Calculated properties

Compound & System & Method & Remark & Energy of the segregated solute minus that of the solute on a substitutional site in bulk W [eV] \\
\hline
Al segregated at the Σ9 (114)[1$\bar{1}$0] symmetric tilt grain boundary in bcc W & W substitutional site, 2.1 Å off the boundary plane, 1 solute/0.85 nm² & r2SCAN meta-GGA & this method missed its lab check & -0.01 \\